{"compound": "β-Si3N4(0001) with 6.0 × 10^14 cm⁻² NH2 and 6.0 × 10^14 cm⁻² NH", "system": "etch step (*N)2(*NH)Si(NH2) + HF(g) → (*N)2(*NH)SiF + NH3(g) (HF replacing NH2, with a neighbouring group of the surface as the proton's relay), A = 1.50 nm² per surface cell", "method": "RPBE//r2SCAN+rVV10", "remark": "not checked against measurements", "energy of adsorption before the reaction step (negative if bound) [eV]": -0.50, "ΔEr from isolated reactants to desorbed products [eV]": -1.13, "reaction energy with products still adsorbed, relative to the separated reactants [eV]": -1.14, "ΔE_des of the gaseous product [eV]": 0.01}